- tetragonal Y2Pd5Au in #139: r2SCAN plasma frequency 4.20 eV, rms Fermi velocity 8.10 ×10⁵ m/s, resistivity times mean free path 23.5 ×10⁻¹⁶ Ω m², lowest plasma frequency 4.19 eV, highest plasma frequency 4.23 eV, resistivity times mean free path along best axis 23.3 ×10⁻¹⁶ Ω m²